At the rSCAN level, Ge4 Hf3 Ru4 (Immm, #71) (remark: doubtful: it includes the strain energy of another functional's geometry) shows an enthalpy of formation of -0.59 eV per atom. According to GGA-PBEsol, Hf1 S4 W1 (C2/m, #12) (remark: doubtful: it includes the strain energy of another functional's geometry) has an enthalpy of formation of -1.03 eV per atom. According to GGA-PBEsol, UAu2 (P6/mmm) (remark: not the ground state) has an enthalpy of formation of -0.22 eV per atom. At the r2SCAN+rVV10 level, Hf4 Ni1 Pd7 Sn4 (P-43m, #215) shows an enthalpy of formation of -0.70 eV per atom. At the r²SCAN level, Ag1 Al2 Ni1 (Fm-3m, #225) shows an enthalpy of formation of -0.25 eV per atom. According to GGA-PBEsol, Cu2 Pd3 Sr1 (P6/mmm, #191) has an enthalpy of formation of -0.35 eV per atom. At the r²SCAN level, Ag1 Co2 Hf2 (P4/mbm, #127) shows an enthalpy of formation of -0.16 eV per atom. According to r2SCAN+SOC, Hf4 Ir3 Mo1 (I4/mmm, #139) (remark: doubtful: it includes the strain energy of another functional's geometry) has an enthalpy of formation of -0.88 eV per atom. At the PET-OMat-S (machine-learned potential) level, Mg1 Pb1 Se2 (R-3m, #166) (P-1 order with 50% unlike pairs) shows an enthalpy of formation of -0.87 eV per atom. At the PET-OMat-S (machine-learned potential) level, Nb3VCrN5 (R3m) shows an enthalpy of formation of -0.84 eV per atom. According to RPA@r2SCAN, Ge1 Pd2 (P63/mmc, #194) has an enthalpy of formation of -0.41 eV per atom. At the SOGGA11 level, Cd3 Pd18 Ta2 Zn1 (I4mm, #107) (remark: doubtful: it includes the strain energy of another functional's geometry) shows an enthalpy of formation of -0.37 eV per atom.